First-principles data

Gd3Ni3AlGa2 in Amm2 was studied in DFT (r2SCAN) (remark: doubtful: it includes the strain energy of another functional's geometry), where its GdNiAl–GdNiGa mixing energy (P-62m endmembers as reference) equals -2.802 meV/atom.